{"compound": "AcB₂C₂Th", "space_group": "P1̄, No. 2", "system": "(011) facet", "method": "r²SCAN", "work function Φ [eV]": 2.35}